First-principles data

[GGA-PBEsol] MoPd₈(100) slab (space group No. 139), 8.2 Å thick film: density of electronic states g(E) within roughly 0.2 eV on either side of the Fermi level = 1.205 states/eV per atom
[GGA-PBEsol] Ca₂Cu₂Ga(010) slab (space group No. 15), 11.1 Å thick film: electron work function = 3.1 eV